Simulation summary

Within r2SCAN+rVV10, the band of the bend of SH bonded to Ge (2 modes per cell) at the reacting site before the step S-H* + MoO2Cl2 → S-MoO2Cl* + HCl on 2×1-reconstructed (100) face of germanium with each row consisting of identically oriented SH–Ge–Ge–H dimers (1.3 nm² surface cell) is found to have a harmonic wavenumber of the band's lowest mode of 729 cm-1 and a harmonic wavenumber of the band's highest mode of 736 cm-1. the reaction AlCpI2* → AlCpI* + I* on Al/Cu-terminated η2-CuAl(001) (axes b < c < a) was studied in optB88-vdW//rev-vdW-DF2 (remark: the same calculation in rev-vdW-DF2 missed its lab check; an adsorbate's ring lies on the surface, and has nearly left its metal; the barrier may be too low, as DFT didn't follow the whole path), where its activation barrier from the adsorbed reactant equals 0.42 eV. Within ωB97M-V/SMD//B3LYP-D4 with 12 explicit outer waters, the aqueous species WO(C2HO4)(C2O4)2(H2O)⁻ (pentagonal bipyramidal, singlet, ligand bound by 5 carboxyl O, protonated at carboxyl O; ligand, in any protonation state: oxalate) is found to have a total intrinsic atomic orbital charge on the outer waters of 0.16 e. A Ga atom (bonded to 4 O; 3.89 Å from the defect) at an O vacancy (charge +2; the missing O was bonded to 1 In and 2 Zn; nearest metals Zn at 2.0 Å, In at 2.2 Å, Zn at 2.4 Å, Ga at 2.7 Å and Ga at 2.7 Å) in glassy InGaZnO4 was studied in LAK on r2SCAN geometries (remark: such values missed their lab check; a learned potential made the glass), where its quadrupole coupling C_Q of ⁷¹Ga equals 9.4 MHz. an As vacancy near the interface of Al2O3 on As-terminated In0.5Ga0.5As(001) (1.1 Å into the In0.5Ga0.5As from interface 1, the upper As-terminated (001) face of In0.5Ga0.5As against Al2O3) was studied in r²SCAN (remark: one site in one model; one charge is only metastable; the same calculation in HSE06 missed its lab check), where its transition level above valence band of In0.5Ga0.5As (+3/+2) equals 0.27 eV, its transition level above valence band of In0.5Ga0.5As (+3/+1) equals -0.06 eV, its transition level above valence band of In0.5Ga0.5As (+2/+1) equals -0.39 eV, its transition level above valence band of In0.5Ga0.5As (+1/0) equals 0.66 eV and its transition level above valence band of In0.5Ga0.5As (0/-1) equals 0.76 eV. Within harmonic transition-state theory on optB88-vdW//rev-vdW-DF2, the elementary step CH3CH(CH3)OH* → CH3CH(CH2)OH* + H* on I-covered Mo(110) with 5.3 preadsorbed I atoms per nm² (supercell area of 1.12 nm²) (remark: the same calculation in rev-vdW-DF2 missed its lab check on clean surfaces' barriers; the barrier may be too high, as the path starts above the reactants' lowest state; may be too fast, as any rise to the separated fragments isn't counted) is found to have a log10 of the forward rate constant in s⁻¹ (200 °C) of 0.4, a log10 of the forward rate constant in s⁻¹ (300 °C) of 2.5, a log10 of the forward rate constant in s⁻¹ (400 °C) of 3.9 and a log10 of the reaction probability per collision from the gas (300 °C, if the layer doesn't block it) of -8.0. Within r²SCAN, a Si dangling bond (backed by three O) with added O near the interface of SiO2 on Si(110) (depth in a-SiO2 = 4.3 Å, relative to interface 2) (remark: one site in one model; one charge is only metastable; a lower structure may be missing; the same calculation in HSE06 missed its lab check) is found to have a transition level above valence band of Si (0/-1) of -0.16 eV. An O atom (bonded to 3 In; 3.68 Å from the defect) at interstitial H (charge +1; as a hydroxyl; nearest metals Ga at 2.4 Å, In at 2.6 Å, In at 2.7 Å, In at 2.9 Å and In at 3.1 Å) in amorphous ternary oxide containing indium and gallium in a mole ratio of 3 to 1 was studied in r²SCAN (remark: not checked against measurements; a learned potential made the glass; without the cell's charged background, about 0.2 eV higher per unit of positive charge; with the core hole its sign may differ), where its initial-state O 1s binding-energy shift (relative to its element's mean in the defect-free film) equals -0.35 eV and its initial-state O 1s binding-energy shift (relative to the same atom without the defect) equals 0.04 eV. Within ωB97M-V//ωB97X-D3(BJ), the gas-phase protolysis BHCl2 + H2 → BH2Cl + HCl is found to have a reaction enthalpy at 298 K of 77.3 kJ/mol, a Gibbs energy of reaction at 100 °C and 1 bar of 69.0 kJ/mol, a Gibbs energy of reaction at 200 °C and 1 bar of 67.1 kJ/mol, a Gibbs energy of reaction at 300 °C and 1 bar of 65.3 kJ/mol and a Gibbs energy of reaction at 400 °C and 1 bar of 63.8 kJ/mol. The band of the O-H stretch of hydrogen-bonded OH bonded to Si (the 2nd highest in wavenumber of 3 such; one mode per cell) at the reacting site after the step O-H* + SiMe3(OEt) → O-SiMe2(OEt)* + CH4 on amorphous SiO2 with 4.1 OH per nm² (1.5 nm² cell) was studied in PBEsol (remark: not checked against measurements; one small patch, and a learned potential made the glass; the product may have lower forms), where its infrared intensity (per cell, field normal to the surface) equals 0.0 km/mol. Within rev-vdW-DF2, gaseous In2(dmae)2(Me)4 in the saturated vapor over solid In2(dmae)2(Me)4 (molecular crystal, space group Pna21) (remark: this method missed its lab check on differences between like compounds; melting and decomposition are ignored; this method overstates metal-organics' vapor pressures, on average over tenfold; this functional's sublimation energies depend on the pseudopotentials) is found to have a mole fraction (at the temperature where the vapor pressure is 1 Torr) of 1. layered hexagonal (held flat) AlN with Sr on 8.33% of the cation sites and Hf on 8.33% of the cation sites (stress-free, one quasi-random Al40Sr4Hf4N48 cell) was studied in r2SCAN+rVV10 (remark: not checked against measurements), where its energy relative to the wurtzite phase equals 262.5 meV per formula unit. Sb_4 on hydroxylated monoclinic HfO2(-111), terminal OH density 2.3 nm⁻², bridging OH density 2.3 nm⁻² (energetically best mounded or standing shape) was studied in r2SCAN+rVV10, where its shortest Sb-Sb distance within the cluster equals 2.81 Å, its shortest distance to a surface O atom equals 3.05 Å, its net Bader charge on the cluster equals 0.11 e, its net Hirshfeld spin moment on the cluster equals 0.0 μB and its adhesion energy against the free cluster frozen in this shape (positive if bound) equals 0.82 eV. the aqueous cleavage of the Ge-O bond of Ge(OH)3-OGe(OH)3 (a cluster model of GeO2) by HF (no further explicit waters, etchant at 1 mol/L, associative path) was studied in r2SCAN-D4/SMD//B3LYP-D4 (remark: this method missed its lab check), where its Gibbs energy of the reactant complex relative to the separated reactants (25 °C) equals -6.3 kJ/mol, its Gibbs energy of the first transition state relative to the separated reactants (Ge-F forms and H transfer, 25 °C) equals 41.2 kJ/mol, its Gibbs energy of the intermediate relative to the separated reactants (adduct, 25 °C) equals -16.8 kJ/mol, its Gibbs energy of the second transition state relative to the separated reactants (Ge-O breaks and H transfer, 25 °C) equals 47.1 kJ/mol and its Gibbs energy of the product complex relative to the separated reactants (25 °C) equals -10.9 kJ/mol. Within rev-vdW-DF2, the surface reaction SiH4_ad → SiH3_ad + H_ad on Si-terminated TaSi2(10-12) in the presence of 7.9 coadsorbed Br per nm² (supercell area of 1.53 nm²) (remark: this method missed its lab check on clean surfaces' barriers; the layer has a lower arrangement that the search missed; the surface itself rearranges; the layer rearranges into a higher form than its reference, and a lower one may exist; may include a further rebuilding of the surface; getting through the layer probably has a higher barrier; it binds differently on the clean surface) is found to have an energy of the transition state less that on the clean surface, both relative to the gas of 1.74 eV. Be on In's site next to interstitial H in zinc-blende InP (F-43m) (charge 0, atom: Be with 3 P at 2.15 Å, part of the defect) was studied in HSE06 ΔSCF on r2SCAN geometries (remark: such values missed their lab check, which had only other elements; one k-point can split like atoms by about 0.3 eV), where its core-level Be 1s binding-energy shift (relative to Be on In's site at charge -1) equals 0.70 eV. Within r²SCAN, an In atom (bonded to 5 O and 1 H; to 6 O without the defect; 2.05 Å from the defect) at an O vacancy with one H 2.5 Å away (charge -1; as H on metal; the missing O was bonded to 2 In, 1 Ga and 1 Zn; the metals nearest to the vacant site are In at 1.6 Å, Ga at 1.7 Å, Zn at 2.3 Å, In at 2.6 Å and In at 3.5 Å) in amorphous phase of In-Ga-Zn-O with 2:3:1 cation stoichiometry (remark: not checked against measurements; a learned potential made the glass; metals trap two of the electrons, and in HSE06 such forms are almost never as stable as charge +1; without the cell's charged background, about 0.2 eV higher per unit of positive charge; with the core hole its sign may differ) is found to have an initial-state In 1s binding-energy shift (relative to its element's mean in the defect-free film) of 0.03 eV and an initial-state In 1s binding-energy shift (relative to the same atom without the defect) of 0.14 eV. Within HSE06 (partly with r2SCAN force constants) + T-matrix and Boltzmann transport, a substitutional Na impurity at the Ga site (NaGa) in gallium(III) nitride (GaN) (q = +1, S = 3/2, without phonon–carrier scattering, orientational average) (remark: the same calculation in r2SCAN missed its lab check on dopants that give free carriers; the defect's scattering is probably a little low; leaves out scattering by the defect's spin or reorientation; the change in the bonds probably reaches beyond the atoms calculated; from a small supercell, whose images affect the defect strongly) is found to have a threshold defect concentration (lowering the lattice thermal conductivity at 300 K by 10%) of 3.8e+18 cm⁻³ and a threshold defect concentration (lowering the lattice thermal conductivity at 300 K by 50%) of 4.6e+19 cm⁻³. Within G0W0@ωB97X-D3(BJ)//ωB97X-D3(BJ), gaseous Ir(Me-amd)(C2H4) (name: (N,N'-dimethylacetamidinato)(ethylene)iridium) (remark: not checked against measurements) is found to have a binding energy of occupied level 1 (counted from the highest, with levels of like energy grouped) of 6.5 eV, a binding energy of occupied level 2 (counted from the highest, with levels of like energy grouped) of 6.6 eV, a binding energy of occupied level 3 (counted from the highest, with levels of like energy grouped) of 7.6 eV, a binding energy of occupied level 4 (counted from the highest, with levels of like energy grouped) of 8.1 eV, a binding energy of occupied level 5 (counted from the highest, with levels of like energy grouped) of 8.9 eV and a binding energy of occupied level 6 (counted from the highest, with levels of like energy grouped) of 9.8 eV. Within r2SCAN with HSE06 band edges, a substitutional B impurity at the S site (BS) in zinc-blende ZnS (dopant-favourable growth limit, (Δμ_B, Δμ_S) = (-0.04, -1.97) eV with respect to the elements) (remark: an unsure finite-size correction; not checked against measurements) is found to have a formation energy with Fermi level at valence band top (charge -3) of 12.13 eV. The nearest metal to an H on metal at an O vacancy holding two H (charge +2) in amorphous ternary oxide containing indium and zinc in a mole ratio of 2 to 1 was studied in r²SCAN (remark: such values missed their lab check, which had only other elements; a learned potential made the glass; some sites include a lasting rearrangement of the glass), where its size of the quadrupole coupling C_Q of ¹¹⁵In (mean over 6 sites where that is In) equals 235 MHz, its size of the quadrupole coupling C_Q of ¹¹⁵In (lowest of 6 sites where that is In) equals 181 MHz, its size of the quadrupole coupling C_Q of ¹¹⁵In (highest of 6 sites where that is In) equals 358 MHz and its scatter (1σ) of the size of the quadrupole coupling C_Q of ¹¹⁵In (over 6 sites where that is In) equals 64 MHz. Within RPBE//r2SCAN+rVV10, the reaction HF(g) → F(surface) + 1/2 H2(g) on bare Ru(10-10) following fluorine adsorption, 2.2 × 10¹⁴ cm⁻² F added (0.92 nm² supercell) (remark: r2SCAN+rVV10 missed its lab check; not fully relaxed; r2SCAN+rVV10's magnetism here may be an artefact) is found to have a mean reaction energy (from zero up to this coverage) of -0.38 eV. Within PBEsol, the clean m-WO3(001) surface with an adsorbed W_5 cluster (non-reacted adsorption configuration) (remark: the same calculation in r2SCAN+rVV10 missed its lab check; an atom lies within the surface; may include a change of the surface itself; the flat form isn't level) is found to have an energy of the heaped or upright form less the flat-lying form of -1.82 eV. Within RPBE//r2SCAN+rVV10, the etch step *AsH2 + *AsH → *As + AsH3(g) (AsH3 forming from AsH2 and a neighbouring AsH; once the site has reacted with 3 HCl) on bare In0.5Ga0.5As(110) (1.46 nm² cell) (remark: not checked against measurements; the alloy is an ordered stand-in; the initial surface may have a lower form; the product's form varies between like surfaces) is found to have a reaction energy (to the adsorbed products, before desorption) of 0.52 eV. An O atom (bonded to 1 H at 0.99 Å and 3 Hf at 2.23 to 2.66 Å; bonded to the added H; 2.8 Å into the amorphous HfO2 from the electrode's outer plane) at H on O's site (1.9 Å into the amorphous HfO2 from the electrode's outer plane) in a stack of Pt(111)/amorphous HfO2/Pt(111) stack was studied in LAK ΔSCF on r2SCAN geometries (remark: atoms' shifts narrowly missed their lab check; one small model of the interface; the stack has a lower, rebuilt form; includes a wider rearrangement of the stack; atoms move off their sites; the oxide's binding energies are probably too high), where its core-level O 1s binding energy (from the Fermi level, calibrated to one measured line) equals 530.69 eV. An O atom (bonded to 3 In; to 4 In without the defect; 3.47 Å from the defect) at interstitial H (charge +1; as a hydroxyl; nearest metals In at 2.6 Å, In at 2.7 Å, In at 3.1 Å, In at 3.3 Å and In at 3.4 Å) in glassy In2O3 was studied in r²SCAN (remark: such values missed their lab check; a learned potential made the glass; includes a lasting rearrangement of the glass), where its quadrupole coupling C_Q of ¹⁷O equals 3.56 MHz and its field-gradient asymmetry η equals 0.35. Within DD-r2SCAN, the Zn–Si complex (ZnGa–SiGa) in β-gallium(III) oxide (C2/m) (lowest-energy configuration for each charge state) (remark: not checked against measurements) is found to have a lowest principal value of the elastic dipole (positive if it expands the crystal) (charge 0) of -3.9 eV, a middle principal value of the elastic dipole (positive if it expands the crystal) (charge 0) of -2.5 eV and a highest principal value of the elastic dipole (positive if it expands the crystal) (charge 0) of -2.0 eV. Within HSE06 on r2SCAN+rVV10 geometries, wurtzite AlN with substitutional Ti (8.33% of cations) and substitutional C (8.33% of anions) (σ = 0, Al44Ti4C4N44 SQS (one configuration), homogeneous P reversal, wurtzite → h-BN-like → inverted wurtzite) is found to have a theoretical band gap (at the transition state) of 2.77 eV. Within r²SCAN, C on Si's site with added H near the interface of pseudomorphic Si0.75Ge0.25 on Si(001) (located in Si, interface 1 at a distance of 3.4 Å) (remark: one site in one model; this method missed its lab check) is found to have a C-H bond length (charge state 0) of 1.122 Å, a harmonic C-H stretch wavenumber (charge state 0) of 2547 cm-1, an anharmonic C-H stretch wavenumber (charge state 0) of 2171 cm-1, a harmonic C-D stretch wavenumber (charge state 0) of 1870 cm-1 and an anharmonic C-D stretch wavenumber (charge state 0) of 1679 cm-1. Within PBEsol ΔSCF on r2SCAN+rVV10 geometries, a C atom (in C8H21N2Si; bonded to 2 H, C and N; one of 4 alike) of reacted SiH2(NEt2)2 (split into C8H21N2Si (on N and Si) and H (on Si)) on bare β-Si3N4 (0001) surface (adsorbed at an areal density of 0.67/nm²) (remark: its lab check passed, but had no case like this; the surface is metastable, as it has a lower form; other products may be lower) is found to have a core-level C 1s binding energy (from the vacuum level of the adsorbate-free surface, calibrated to one measured line) of 291.76 eV. Within PBEsol, N on O's site next to a vacancy of O in cubic Y2O3 (Ia-3) (in the lowest form on its migration path) (remark: a rival form or path lies close; not checked against measurements) is found to have a relaxation volume (charge -1, Fermi level at the valence band top) of 4.9 Å³ and a relaxation volume (charge -1, Fermi level at the conduction band bottom) of 0.8 Å³. Within PBEsol, an ordered substitutional alloy with Pt occupying 1/16 of the Cu sites in copper (Cu) (Fm-3m) (charge-neutral Cu15Pt supercell (Im-3m) under uniaxial tensile stress along [110]) is found to have a true tensile stress (at 1% tensile strain) of 1.50 GPa, a true tensile stress (at 2.5% tensile strain) of 3.33 GPa, a true tensile stress (at 5% tensile strain) of 5.13 GPa, a true tensile stress (at 6.2% tensile strain) of 5.53 GPa, a true tensile stress (at 7.5% tensile strain) of 5.75 GPa and a true tensile stress (at 8.8% tensile strain) of 5.61 GPa.